Q: What does r2SCAN+rVV10 with HSE06 band edges give for the As_Se defect in monoclinic Ba₂P₂Se₆ [P2₁/c] (Wyckoff position 4e (0.33, 0.52, 0.26), at the chemical potential limit most favorable to the defect)?
A: The defect formation enthalpy with the Fermi energy at midgap is 1.14 eV.

Task: estimate the r2SCAN with HSE06 band edges result for the Si_Al defect in monoclinic Al₂Ge₂O₇ [C2/c] (at the defect's most favorable μ limit).
Answer: defect formation enthalpy with the Fermi energy at midgap 0.48 eV